Calculations on RbWO2F2 [P4/mmm] with r²SCAN+rVV10 yield an atomic volume of 15.7 Å³/atom.